- alpha-Ga2O3 (R-3c), Al on Ga's site, neutral, averaged over directions: PBEsol (partly with r2SCAN force constants) + T-matrix and Boltzmann transport (remark: the same calculation in r2SCAN missed its lab check) defect concentration giving Δκ_L/κ_L,0 = −10% at 300 K 4.5e+20 per cm³
- wurtzite GaN, interstitial copper atom, q = +1, without phonon-carrier scattering, orientational average: HSE06 (partly with r2SCAN force constants) + T-matrix and Boltzmann transport (remark: the same calculation in r2SCAN missed its lab check on dopants that give free carriers; the defect's scattering is probably a little low) defect concentration giving Δκ_L/κ_L,0 = −10% at 300 K 5.3e+18 per cm³, defect concentration giving Δκ_L/κ_L,0 = −50% at 300 K 8.3e+19 per cm³
- β-Si3N4 (P63/m), calcium-for-silicon substitution, q = -2, without phonon-carrier scattering, orientational average: r2SCAN + T-matrix and Boltzmann transport (remark: this method missed its lab check on dopants that give free carriers; the defect's scattering is probably a little low; this method makes the pure crystal's conductivity far too high; a defect's relative effect may be much too large) defect concentration giving Δκ_L/κ_L,0 = −10% at 300 K 1.8e+18 per cm³, defect concentration giving Δκ_L/κ_L,0 = −50% at 300 K 2.5e+19 per cm³
- diamond cubic Si (Fd-3m), Zn on Si's site, neutral, 2 unpaired electrons: PBEsol (partly with r2SCAN force constants) + T-matrix and Boltzmann transport (remark: the same calculation in r2SCAN missed its lab check; leaves out scattering by the defect's spin or reorientation; rough, as its electronic state depends on the k-points) defect concentration giving Δκ_L/κ_L,0 = −10% at 300 K 4e+18 per cm³, defect concentration giving Δκ_L/κ_L,0 = −50% at 300 K 8.4e+19 per cm³